At the SevenNet-0 (machine-learned potential) level, La1 Rb2 Te4 Y1 (P2/m, No. 10) shows a mean atomic volume of 40.0 Å³/atom.

At the TPSS level, Ge1 Mg2 O4 (C2/m, No. 12) (on the lattice of Mg2SnO4) (remark: doubtful: a control may not isolate what it is meant to, or may not be quite as described) shows a CBM effective mass of 0.32 m0.

According to DFT (r2SCAN), Al1 Au1 Pd2 (P4/mmm, No. 123) has a Debye temperature ΘD from the average sound velocity of 275.2 K.

According to DFT (PBEsol), Co1 Ir1 Ni1 Si6 (Imm2, No. 44) has an E_f of -0.55 eV per atom.